DFT results

Ir$_3$RuNa$_4$Si$_4$ (space group P$\bar{4}$2m, no. 111) by r²SCANh -> density ρ 6.43 g/cm3, energy above the convex hull of competing phases 37 meV per atom
MgLi$_2$SiTe$_4$ (space group I$\bar{4}$2m, no. 121) by r²SCAN+rVV10 -> density ρ 4.01 g/cm3, cohesion energy 3.19 eV atom⁻¹
Pt$_3$Ca$_5$ (space group I4/mcm, no. 140) by r2SCAN -> density ρ 6.73 g/cm3, energy above the convex hull of competing phases 33 meV per atom, cohesion energy 4.28 eV atom⁻¹, density of states at the Fermi energy 0.30 per eV per atom
Sn$_4$Sb$_2$Te (space group R$\bar{3}$m, no. 166) by r²SCAN+rVV10 -> density ρ 6.74 g/cm3, energy above the convex hull of competing phases 16 meV per atom, cohesion energy 3.21 eV atom⁻¹, density of states at the Fermi energy 0.20 per eV per atom
RbB$_3$O$_5$ (space group P2$_1$2$_1$2$_1$, no. 19) by r2SCAN -> density ρ 2.92 g/cm3, cohesion energy 6.31 eV atom⁻¹
Co$_5$FeGe$_3$ (space group P6$_3$/mcm, no. 193) by r2SCAN -> density ρ 9.01 g/cm3, energy above the convex hull of competing phases 145 meV per atom, cohesion energy 4.43 eV atom⁻¹, density of states at the Fermi energy 0.48 per eV per atom
ZnAlMoO4 (space group P-4m2) by r2SCAN -> density ρ 5.86 g/cm3, energy above the convex hull of competing phases 24 meV per atom, cohesion energy 5.50 eV atom⁻¹
Zr$_3$AlSi$_2$Se$_3$ (space group P$\bar{4}$m2, no. 115) by r2SCAN -> density ρ 5.78 g/cm3, energy above the convex hull of competing phases 27 meV per atom, cohesion energy 5.32 eV atom⁻¹, density of states at the Fermi energy 0.17 per eV per atom